First-principles data

According to evGW0@r2SCAN, a neutral Sb-on-Ga antisite in Ga2AlPSb2 (I-4m2) (30-atom cell) has a computed maximum gap around the Fermi energy of 0.771 eV and a computed HOMO-LUMO energy gap ΔE_HL of 0.771 eV.
At the PBEsol level, Sr3Al2Si2 (#71) shows an average DOS within approximately ±0.4 eV of the Fermi level of 0.361 states/eV per atom.
According to HSE06, the (11-20) facet of MgCd2ZnS4 (#160) (film thickness 10.0 Å) has an average nearest-neighbour interatomic distance of 2.408 angstrom, a geometric slab thickness excluding atomic radii of 8.634 angstrom and a shortest nearest-neighbor distance of 2.256 angstrom.
According to LDA, the point defect V_Mo (q = 0) in CaMoO4 (calcium molybdate) (#141) (pure-element reservoirs, 48-atom supercell) (remark: doubtful: it includes the strain energy of another functional's geometry) has a defect formation energy of 17.06 eV.